DFT results

* L12 Cu3Au(1 1 0) surface in Pm-3m, #221, a half layer of Cu termination above CuAu: DFT (r2SCAN) perpendicular relaxation of the outermost copper atoms away from the slab's central plane -0.26 angstrom
* YRu2Ge2(1 0 1) surface in I4/mmm, #139, a half layer of Y termination above Ru: DFT (r2SCAN) perpendicular relaxation of the outermost yttrium atoms away from the slab's central plane -0.45 angstrom
* manganese antimonate(0001) surface in P-31m, #162, a half layer of Mn termination above 3 O: r²SCAN+U perpendicular relaxation of the outermost manganese atoms away from the slab's central plane -0.75 angstrom
* Hf2MnFe3(01-12) surface in R-3m, #166, a half layer of MnFe termination above Hf: DFT (r2SCAN) perpendicular relaxation of the outermost iron atoms away from the slab's central plane -0.20 angstrom, perpendicular relaxation of the outermost manganese atoms away from the slab's central plane -0.01 angstrom
* Ba3Er2O5Cl2(0 0 1) surface in I4/mmm, #139, Cl termination above Ba: DFT (r2SCAN) perpendicular relaxation of the outermost chlorine atoms away from the slab's central plane 0.00 angstrom
* Fe7Co in C2/m, (010) surface, ending in Fe7Co over Fe7Co: DFT (r2SCAN) perpendicular relaxation of the outermost iron atoms away from the slab's central plane -0.01 angstrom, perpendicular relaxation of the outermost cobalt atoms away from the slab's central plane -0.12 angstrom
* C22H24CuN4O4(1 1 -1) surface in P-1, #2, O (out of CONH) termination above a half layer of C2O2H4, 2 C, CH3, CNH (out of CONH) and CH: r²SCAN+rVV10 perpendicular relaxation of the outermost oxygen atoms away from the slab's central plane -0.30 angstrom
* La2Sc2O5(1 1 0) surface in Imma, #74, a half layer of ScO termination above LaO: DFT (r2SCAN) perpendicular relaxation of the outermost oxygen atoms away from the slab's central plane -0.62 angstrom, perpendicular relaxation of the outermost scandium atoms away from the slab's central plane -0.22 angstrom
* MgV2O4 in I41/a, (101) surface, ending in half a plane of V over Mg: r²SCAN+U perpendicular relaxation of the outermost vanadium atoms away from the slab's central plane -0.11 angstrom
* Zr2Co6B(1 1 0) surface in Fm-3m, #225, 2 Co termination above Zr2Co2B: DFT (r2SCAN) perpendicular relaxation of the outermost cobalt atoms away from the slab's central plane -0.12 angstrom
* Sr3SiO5 in P4/ncc, (101) surface, ending in half a plane of O over O: DFT (r2SCAN) perpendicular relaxation of the outermost oxygen atoms away from the slab's central plane -0.57 angstrom
* CsNdO2(0001) surface in P6_3/mmc, #194, a half layer of Cs termination above O: DFT (r2SCAN) perpendicular relaxation of the outermost cesium atoms away from the slab's central plane -0.32 angstrom
* La4ZnIn3(1 1 0) surface in P4/mmm, #123, La4ZnIn3 termination above La4ZnIn3: DFT (r2SCAN) perpendicular relaxation of the outermost lanthanum atoms away from the slab's central plane 0.13 angstrom, perpendicular relaxation of the outermost indium atoms away from the slab's central plane -0.21 angstrom, perpendicular relaxation of the outermost zinc atoms away from the slab's central plane -0.27 angstrom
* MgBeSe2(1 0 2) surface in I-42d, #122, Se termination above Mg2Be2Se2: DFT (r2SCAN) perpendicular relaxation of the outermost selenium atoms away from the slab's central plane 0.07 angstrom
* Ga2Al3O8(1 1 1) surface in C2/m, #12, O termination above O and Al: DFT (r2SCAN) perpendicular relaxation of the outermost oxygen atoms away from the slab's central plane -0.09 angstrom
* Zn2SiO5(1 1 0) surface in Imm2, #44, a half layer of O termination above ZnO: DFT (r2SCAN) perpendicular relaxation of the outermost oxygen atoms away from the slab's central plane -0.08 angstrom
* Bi2GeS4(0001) surface in R-3m, #166, S termination above Bi: r²SCAN+rVV10 perpendicular relaxation of the outermost sulfur atoms away from the slab's central plane 0.00 angstrom
* Hf2Zr2C3 in C2/m, (20-1) surface, ending in Zr over C: DFT (r2SCAN) perpendicular relaxation of the outermost zirconium atoms away from the slab's central plane -0.15 angstrom
* La3InTe2(0 1 1) surface in Immm, #71, a half layer of La termination above Te, La and In: r²SCAN+rVV10 perpendicular relaxation of the outermost lanthanum atoms away from the slab's central plane -0.36 angstrom
* SrIrTeO6(0001) surface in P312, #149, a half layer of IrTe termination above 3 O: DFT (r2SCAN) perpendicular relaxation of the outermost iridium atoms away from the slab's central plane -0.81 angstrom, perpendicular relaxation of the outermost tellurium atoms away from the slab's central plane -0.21 angstrom
* La2Au in Pnma, (001) surface, ending in La over LaAu: DFT (r2SCAN) perpendicular relaxation of the outermost lanthanum atoms away from the slab's central plane -0.08 angstrom
* Nb2InC MAX phase in P63/mmc, (10-10) surface, ending in In (out of Nb2In) over 2 Nb (out of Nb2In) and 2 C: DFT (r2SCAN) perpendicular relaxation of the outermost indium atoms away from the slab's central plane -0.02 angstrom
* Cu2CdSiSe4(1 0 2) surface in I-42m, #121, Se termination above Cu2CdSiSe2: DFT (r2SCAN) perpendicular relaxation of the outermost selenium atoms away from the slab's central plane -0.05 angstrom
* SrAg2Si2(1 1 2) surface in I4/mmm, #139, Si termination above SrAg2: DFT (r2SCAN) perpendicular relaxation of the outermost silicon atoms away from the slab's central plane 0.04 angstrom